monoclinic Au3PdSn4 (P2/m, No. 10), +1% uniaxial strain parallel to [100] by PBE → density of states N(E) averaged over approximately E_F ± 0.2 eV 0.339 states/eV per atom, strain energy E_s 0.634 meV atom⁻¹, uniaxial stress σ (positive in tension) 0.927 GPa
BiNbSe4 (P2/m), +3% biaxial strain in the (100) plane by PBE+D3(BJ) → density of states N(E) averaged over approximately E_F ± 0.2 eV 0.216 states/eV per atom, strain energy E_s 14.86 meV atom⁻¹, average in-plane normal stress (+ tensile, − compressive) 3.143 GPa
tetragonal Bi2O2Te (I4/mmm, No. 139) by PBEsol → density of states N(E) averaged over approximately E_F ± 0.2 eV 0.053 states/eV per atom
monoclinic ZrTi3Si3Ge (Pm, No. 6), +2.4% (001) biaxial strain by r2SCAN → density of states N(E) averaged over approximately E_F ± 0.2 eV 0.285 states/eV per atom, strain energy E_s 14.83 meV atom⁻¹, average in-plane normal stress (+ tensile, − compressive) 6.192 GPa
HfTaZr2Si4 (Pmmm) by PBEsol → density of states N(E) averaged over approximately E_F ± 0.2 eV 0.510 states/eV per atom
cubic TaW2Re (F-43m, No. 216) by PBEsol (remark: doubtful) → density of states N(E) averaged over approximately E_F ± 0.2 eV 0.451 states/eV per atom
HfZrSiGe (Pmm2) by PBE → density of states N(E) averaged over approximately E_F ± 0.2 eV 0.416 states/eV per atom
hexagonal CoTe (P63/mmc, No. 194) by PBEsol → density of states N(E) averaged over approximately E_F ± 0.2 eV 0.891 states/eV per atom, ⟨v_F⟩ 3.449 10⁵ m/s